Within r²SCAN, SnPb3Si4C5Ge3 in No. 6 is found to have a formation energy per atom of 0.61 eV per atom. Within GGA-PBE, HfZrGeTiO8 in No. 3 (remark: doubtful) is found to have an effective mass of electrons of 1.28 m_e. Within r²SCAN, the LaCuOS (100) surface in No. 129 (5.9 Å film) is found to have a mean NN distance of 2.258 Å, a z_max − z_min of the slab's atomic positions of 4.303 Å and a smallest interatomic separation of 2.205 Å. Within GGA-PBEsol, a neutral Ta vacancy (site 2 of 3) in Ta3NbO10 in Amm2 (28-atom cell) is found to have an average outward displacement of the defect's nearest neighbors of -0.145 Å and a maximum atomic displacement in the host lattice of 0.866 Å.